MnFePd2 (I4/mmm), constrained to the TiFePd2 lattice by HSE => near-Fermi-level density of states (DOS, window half-width ≈ 0.2 eV) 0.330 states/eV per atom, spin polarization near the Fermi level -38.11 %, polycrystalline shear modulus in the Voigt-Reuss-Hill approximation 49.28 GPa, Young's modulus (Voigt–Reuss–Hill average) 133.0 GPa, stiffness matrix element C11 191.5 GPa, stiffness matrix element C12 141.5 GPa
Sc2ZnSb4 (P-4m2), +1.6% biaxial strain in the (001) plane by GGA-PBEsol (remark: doubtful: the k-mesh, or the interpolation on it, may be too coarse) => near-Fermi-level density of states (DOS, window half-width ≈ 0.2 eV) 0.335 states/eV per atom
Nb2Mo5 (C2/m), +1.5% (001) biaxial strain by r²SCAN => near-Fermi-level density of states (DOS, window half-width ≈ 0.2 eV) 0.499 states/eV per atom, E_strain 9.895 meV atom⁻¹, mean in-plane normal stress in the tension-positive convention 6.384 GPa
La2Ir3CuGa4 (P-4m2) by GGA-PBEsol => near-Fermi-level density of states (DOS, window half-width ≈ 0.2 eV) 0.709 states/eV per atom
HfTa2Fe3 (P4/mmm) by r²SCAN => near-Fermi-level density of states (DOS, window half-width ≈ 0.2 eV) 0.597 states/eV per atom, spin polarization near the Fermi level 53.55 %, polycrystalline shear modulus in the Voigt-Reuss-Hill approximation 86.11 GPa, Young's modulus (Voigt–Reuss–Hill average) 223.7 GPa, stiffness matrix element C11 329.0 GPa, stiffness matrix element C12 117.4 GPa
SrCd3Al2 (P6/mmm) by DFT-LDA => near-Fermi-level density of states (DOS, window half-width ≈ 0.2 eV) 0.367 states/eV per atom
Hf2MnNi3 (R-3m) by r²SCAN => near-Fermi-level density of states (DOS, window half-width ≈ 0.2 eV) 0.666 states/eV per atom, spin polarization near the Fermi level -24.38 %, highest spin magnetic moment among all atomic sites 3.123 μB
V6CrRu (Cmmm), pressure: 5 GPa by optB86b-vdW => near-Fermi-level density of states (DOS, window half-width ≈ 0.2 eV) 1.049 states/eV per atom
CaAu4As2 (R-3m) by SOGGA => near-Fermi-level density of states (DOS, window half-width ≈ 0.2 eV) 0.181 states/eV per atom
SnSiAs2 (I-42d) by optB88-vdW => near-Fermi-level density of states (DOS, window half-width ≈ 0.2 eV) 0.103 states/eV per atom
Mo2RhCo (P4/mmm) by HSE => near-Fermi-level density of states (DOS, window half-width ≈ 0.2 eV) 0.414 states/eV per atom, Fermi-surface average of v_F 8.120 10⁵ m/s, polycrystalline shear modulus in the Voigt-Reuss-Hill approximation 165.9 GPa, Young's modulus (Voigt–Reuss–Hill average) 420.0 GPa, stiffness matrix element C11 620.5 GPa, stiffness matrix element C12 104.7 GPa
zirconium(IV) selenide (R3m), constrained to the MoSe2 lattice by MVS => near-Fermi-level density of states (DOS, window half-width ≈ 0.2 eV) 0.238 states/eV per atom, Fermi-surface average of v_F 2.532 10⁵ m/s